DFT results

formula	symmetry	case	lab value	method	remark	result
Sn2Si3C4Ge	P3m1	-	-	LDA	-	N(E) within ~0.2 eV of EF 0.108 states/eV per atom
PdTe2	P-3m1	(10-10) surface, 10.6 Å film	-	LDA	doubtful	N(E) within ~0.2 eV of EF 0.324 states/eV per atom
CuTe	Fm-3m	(110) surface, 5.7 Å film	-	r²SCAN	-	N(E) within ~0.2 eV of EF 0.730 states/eV per atom
FeB-type TiSi	Pnma	(001) surface, 12.3 Å film	-	MS2	-	N(E) within ~0.2 eV of EF 0.713 states/eV per atom
theta-Al2Cu	I4/mcm	-	-	GGA-PBEsol	-	N(E) within ~0.2 eV of EF 0.344 states/eV per atom
FeCo₂Se₄ (001)	No. 12	d_slab = 10.7 Å	-	GGA-PBE	-	N(E) within ~0.2 eV of EF 0.893 states/eV per atom; spin polarization around the Fermi energy -19.15 %; maximum atom-resolved spin moment 1.534 μB
Ir3Ni2	C2/m	-	-	LDA	-	N(E) within ~0.2 eV of EF 1.367 states/eV per atom
Ti₂HfCN₂ (010)	No. 71	d_slab = 6.7 Å	-	GGA-PBE	-	N(E) within ~0.2 eV of EF 0.300 states/eV per atom
W2Mo3	C2/m	(100) surface, 12.8 Å film	-	GGA-PBEsol	-	N(E) within ~0.2 eV of EF 0.740 states/eV per atom
NaTl (001)	No. 227	d_slab = 5.6 Å	-	AM05	doubtful	N(E) within ~0.2 eV of EF 0.735 states/eV per atom
TaTiRu2	P4/mmm	(110) surface, 6.6 Å film	-	GGA-PBE	-	N(E) within ~0.2 eV of EF 0.782 states/eV per atom
NiFe	No. 59	-	Fe0.5Ni0.5 (alloy, Fm-3m): ordered moment 2.54 μB (single crystal, for Fe, 300 K, disordered, neutron scattering)	r²SCAN	-	N(E) within ~0.2 eV of EF 0.717 states/eV per atom; average electron speed at the Fermi level 3.461 10⁵ m/s; spin polarization around the Fermi energy -61.92 %; maximum atom-resolved spin moment 2.819 μB
W3Mo2	Fmmm	(010) surface, 4.5 Å film	-	vdW-DF2	-	N(E) within ~0.2 eV of EF 0.906 states/eV per atom
WMo2	P-3m1	(10-10) surface, 15.4 Å film	-	LDA	-	N(E) within ~0.2 eV of EF 0.636 states/eV per atom
TiMoN₂	No. 187	-	-	LDA	-	N(E) within ~0.2 eV of EF 0.569 states/eV per atom; average electron speed at the Fermi level 2.775 10⁵ m/s
Fe₄Co (110)	No. 87	d_slab = 4.4 Å	-	GGA-PBEsol	-	N(E) within ~0.2 eV of EF 1.145 states/eV per atom; spin polarization around the Fermi energy -66.29 %; maximum atom-resolved spin moment 2.885 μB
HfZrSi₂	-	(100) film, thickness ≈ 11 Å, indices referred to the ordered cell, Ti substituted for the outermost Zr	-	GGA-PBE	-	N(E) within ~0.2 eV of EF 0.584 states/eV per atom
ZrTi₅N₆ (100)	No. 12	d_slab = 12.8 Å	-	GGA-PBEsol	-	N(E) within ~0.2 eV of EF 0.421 states/eV per atom
Cu4Zn	I4/m	(110) surface, 8.2 Å film	-	r²SCAN+D4	-	N(E) within ~0.2 eV of EF 0.309 states/eV per atom
TiHfCN	P4/mmm	(110) surface, 4.4 Å film	-	WC	-	N(E) within ~0.2 eV of EF 0.333 states/eV per atom
PdTa₂S₃Se₃	No. 8	sheet, layer count 1	-	LDA	-	N(E) within ~0.2 eV of EF 0.148 states/eV per atom
L10 NiZn (110)	-	d_slab = 7.7 Å	-	GGA-PBE	doubtful	N(E) within ~0.2 eV of EF 0.518 states/eV per atom
HfZrH₄ (010)	No. 12	d_slab = 7.0 Å	-	LDA	-	N(E) within ~0.2 eV of EF 0.372 states/eV per atom
hcp Ag (0001)	-	d_slab = 7.1 Å	-	MS2	-	N(E) within ~0.2 eV of EF 0.308 states/eV per atom